DFT results

Task: estimate the DFT-PBEsol result for TiTaSiGe (Pmm2) (biaxial ε$_∥$ = -0.8%, (010) plane).
Answer: density of states within about 0.2 eV of the Fermi energy 0.482 states/eV per atom, elastic strain energy 1.171 meV atom⁻¹ and average in-plane stress (σ$_{xx}$ + σ$_{yy}$)/2 (tensile > 0) -1.606 GPa

Q: What does DFT-PBEsol give for MgLa$_6$Zn (P4/mmm)?
A: The density of states within about 0.2 eV of the Fermi energy is 1.218 states/eV per atom.

Q: What does DFT-PBE give for Pb$_2$WReO$_6$ (Fm$\bar{3}$m)?
A: The density of states within about 0.2 eV of the Fermi energy is 0.384 states/eV per atom, the electron spin polarization in an energy window around E$_F$ is -16.84 % and the highest spin magnetic moment among all atomic sites is 0.873 Bohr magnetons.

Task: estimate the r²SCAN+rVV10 result for NiAuCuAl (F$\bar{4}$3m).
Answer: density of states within about 0.2 eV of the Fermi energy 0.420 states/eV per atom and mean magnitude of the group velocity on the Fermi surface 8.181 10⁵ m/s

Experimentally, MnAu2 (I4/mmm) has an ordered moment of 3 μB (CaC2 type, for Mn).
Task: estimate the DFT-PBEsol result for MnAu2 (I4/mmm).
Answer: density of states within about 0.2 eV of the Fermi energy 0.315 states/eV per atom, mean magnitude of the group velocity on the Fermi surface 8.032 10⁵ m/s, electron spin polarization in an energy window around E$_F$ -1.51 % and highest spin magnetic moment among all atomic sites 3.782 Bohr magnetons

Q: What does MS2 give for MoSi2-type Au$_2$Al (I4/mmm)?
A: The density of states within about 0.2 eV of the Fermi energy is 0.238 states/eV per atom and the mean magnitude of the group velocity on the Fermi surface is 11.57 10⁵ m/s.

Q: What does WC give for Ru$_2$Co (P6$_3$/mmc)?
A: The density of states within about 0.2 eV of the Fermi energy is 0.978 states/eV per atom, the electron spin polarization in an energy window around E$_F$ is -3.90 % and the highest spin magnetic moment among all atomic sites is 1.200 Bohr magnetons.

Task: estimate the r²SCAN+rVV10 result for Pd$_5$ZnSe (P4/mmm) (constrained to the Pd$_5$CdSe lattice).
Answer: density of states within about 0.2 eV of the Fermi energy 0.288 states/eV per atom